Q: What does HSE06 give for Pt on Si's site next to interstitial Na in diamond cubic Si (space group Fd-3m) (net spin 1 μB at charge 0 and 0 μB at charge -1) (remark: the spin is unsure; such values missed their lab check)?
A: The free-to-bound emission linewidth at 0 K (hole capture in charge state -1) is 0.12 eV.

Q: What does DD-r2SCAN give for Ag on Hf's site in monoclinic HfO2 (space group P21/c) (net spin 1 μB at charge -2 and 0 μB at charge -3) (remark: such values missed their lab check)?
A: The emission bandwidth at 0 K for electron capture by a center of charge -2 is 0.49 eV.